Calculated properties

compound; symmetry; method; volume per atom [Å3/atom]
Cr4Sb4TeZn; R3m; DFT (r2SCAN); 22.5
AgBr2FeO; C2/c; r²SCAN+U+rVV10; 23.6